{"compound": "calcium orthostannate", "space_group": "Pbam", "system": "+1% isotropic strain within the (100) plane", "method": "HSE06+BSE", "index of refraction at 589 nm (excitons included)": 2.032}